Simulation summary

BSb$_{3}$N [P2] by r²SCAN → ρ$_{calc}$ 5.35 g/cm³, formation energy ΔE$_{cp}$ relative to the most competing phases 20 meV atom⁻¹, E$_{coh}$ per atom 4.25 eV/atom, DOS(E$_{F}$) 0.02 per eV per atom